crystal  symmetry  method  result
Co4Er4B3C  Fmmm  PBEsol  avg. distance from B to its 2 NNs 1.856 Å
Ta2W4Ga7B  C2  r2SCAN  avg. distance from B to its 2 NNs 2.321 Å; avg. distance from Ga to its 2 NNs 2.530 Å